## InGaSe2 (P3m1, trigonal)
optB88-vdW results
electron effective mass m*: 0.10 mₑ

## PdCuNiSn (F-43m)
DFT (PBEsol) results
formation enthalpy: -0.17 eV per atom